transition-state theory on HSE06-D3(BJ)//r²SCAN+rVV10 with a ωB97M-V cluster correction predicts that the etch step (*O)3SiF + ClF3(g) → (*O)2SiF2 + *OClF2 (ClF3 breaking the Si-O back bond) on amorphous SiO2 with 4.1 F per nm² (at the Si that starts bonded to F at 1.56, O at 1.61, O at 1.62 and O at 1.64 Å, whose 1.64 Å bond breaks, 1.45 nm² cell) (remark: r2SCAN+rVV10 missed its lab check on barriers; a lower path may exist; one patch of a glass that a learned potential made; one site of one small amorphous model; the surface is metastable, as it has a lower form) has a log10 of the reaction rate per free site in s⁻¹ from the gas phase at 1 Torr and 25 °C of -11.5, a log10 of the reaction rate per free site in s⁻¹ from the gas phase at 1 Torr and 250 °C of -6.4, a log10 of the reaction rate per free site in s⁻¹ from the gas phase at 1 Torr and 600 °C of -3.4, a log10 of the rate constant in s⁻¹ for reaction from the adsorbed state at 25 °C of -5.9, a log10 of the rate constant in s⁻¹ for reaction from the adsorbed state at 250 °C of 1.6 and a log10 of the rate constant in s⁻¹ for reaction from the adsorbed state at 600 °C of 5.5.
transition-state theory on RPBE//r²SCAN+rVV10 predicts that the reaction SiCl4(g) → SiCl3* + Cl* (dissociative adsorption; SiCl3 goes to the Ge rest atom and Cl to the Ge adatom) at an adatom and the nearest rest atom (bare Ge and bare Ge) on 2×2 adatom structure of clean Ge(111) (1.66 nm² cell) (remark: r2SCAN+rVV10 missed its lab check on barriers) has a log10 of the reaction rate per free site in s⁻¹ from the gas at 1 Torr and 300 °C of -9.0, a log10 of the reaction rate per free site in s⁻¹ from the gas at 1 Torr and 400 °C of -7.5 and a log10 of the reaction rate per free site in s⁻¹ from the gas at 1 Torr and 500 °C of -6.3.